Task: estimate the HSE06 result for NaLaLiInCl<sub>6</sub> in R3 (remark: doubtful: the cell and its end members may not have kept one structure).
Answer: NaLaIn<sub>2</sub>Cl<sub>6</sub>–NaLaLi<sub>2</sub>Cl<sub>6</sub> mixing energy (R3 endmembers as reference) 28.53 meV atom⁻¹